DFT results

vdW-DF3-opt2 predicts that SrSbSe2F [P4/nmm] has a cell volume per atom of 24.0 Å³/atom.

DFT-r2SCAN gives the (10-11) surface of Ti5Sn4 [P63/mcm] a surface energy σ of 1.27 J/m².

DFT-r2SCAN gives Pd4CdSi2 [P42/mnm] a formation enthalpy of -0.47 eV per atom.

r2SCANh predicts that Sr16Rh8Ta7PO48 [I4/m] has a calculated Eg of 2.06 eV.

r2SCAN+rVV10 predicts that a (001)-oriented K2Nb3Br9 surface [C2/m] has an ionization potential (IP) of 4.91 eV.

DFT-PBEsol gives ordered Ba1.5Ca0.5Zn [P4mm] a formation enthalpy of -0.11 eV per atom.

DFT-r2SCAN predicts that a (01-1)-oriented Hf3Ni7 surface [P-1] (non-spin-polarized) has a surface energy σ of 2.35 J/m².

DFT-r2SCAN predicts that a (110)-oriented Fe13Ga3 surface [Pm-3m] has a non-dissociative N2 adsorption energy with the r2SCAN functional of -1.03 eV.

G0W0@r2SCAN gives CaNb2O4 [Pbcm] (start: r²SCAN) a min. Eg^dir (G0W0, r2SCAN start) of 2.38 eV and a ΔEg (direct minus fundamental, G0W0 from r²SCAN) of 0.28 eV.

DFT-PBEsol predicts that the (211) surface of Au2TiAl [Fm-3m] has a surface energy σ of 1.45 J/m².

DFT-r2SCAN gives a (001)-oriented holmium orthoaluminate surface [Pnma] a surface energy σ of 1.89 J/m².

r2SCAN+U+rVV10 gives BiNiO4 [I41md] a magnetic moment per atom of 0.17 μ_B/atom.

DFT-r2SCAN predicts that CaZnGe [P63/mmc] has a mass density of 4.50 g cm⁻³, an energy above the lowest-energy combination of other phases of 28 meV per atom, a cohesive energy of the solid of 3.07 eV per atom and a DOS at the Fermi level of 0.23 per eV per atom.

DFT-HSE06 predicts that Tm2SnTe [I41/amd] has a formation enthalpy of -1.15 eV per atom.

DFT-r2SCAN predicts that BaOsGa3 [Pm-3m] has a mass density of 7.81 g cm⁻³, an energy above the lowest-energy combination of other phases of -41 meV per atom, a cohesive energy of the solid of 4.19 eV per atom and a DOS at the Fermi level of 0.37 per eV per atom.

DFT-r2SCAN predicts that a (10-11)-oriented RbBS2 surface [R-3c] has an ionization potential (IP) of 5.18 eV.

DFT-r2SCAN gives Au8Zn2Sb [R-3c] a cell volume per atom of 17.8 Å³/atom.

TASK predicts that famatinite-type In0.25Ga0.75P has a calculated Eg,dir^TASK − Eg,fund^TASK of 0.09 eV.

DFT-r2SCAN gives FeGa2Al6 [I4/mmm] a mass density of 4.28 g cm⁻³, an energy above the lowest-energy combination of other phases of 111 meV per atom, a cohesive energy of the solid of 3.54 eV per atom and a DOS at the Fermi level of 0.38 per eV per atom.

DFT-r2SCAN gives a (010)-oriented CoPd2Te2 surface [Ibam] a work function of 4.62 eV.

DFT-r2SCAN predicts that HfVMo [Imma] has an elongation of the crystal's equilibrium form of 1, a flatness of the minimum-surface-energy crystal shape of 1.01, a weighted surface energy of the Wulff shape of 2.62 J/m², an energy of formation of a 5 nm nanocrystal of 0.202 eV per atom and a sphericity of the Wulff shape of 0.97.

the study of a defect (r2SCAN+rVV10, against HSE06's band edges) predicts that an interstitial hydrogen atom in tungsten hexaazide [P-3] has a defect formation energy E_f (EF at midgap, most favorable chemical potentials) of 0.35 eV.

r2SCAN+rVV10 predicts that the (111) surface of Ba3P4 [Fdd2] has a surface energy σ of 0.61 J/m².

r2SCAN+rVV10 predicts that michenerite (BiPdTe) has a K0 of 85 GPa.